{"formula": "ordered Ga₀.₁₂₅Al₀.₈₇₅N", "sg": "Cm", "case": "cobalt at the gallium position (CoGa), ordered alloy, chemical potentials referenced to the elemental phases", "xc": "DFT-HSE06", "remark": "a hybrid suits this metal reservoir poorly; not checked against measurements", "formation energy with the Fermi level at midgap [eV]": 1.51, "most stable charge state with the Fermi level at midgap [e]": -1, "E_form at the VBM (q = +1) [eV]": 1.58, "E_form at the VBM (q = 0) [eV]": 2.08, "E_form at the VBM (q = -1) [eV]": 4.12}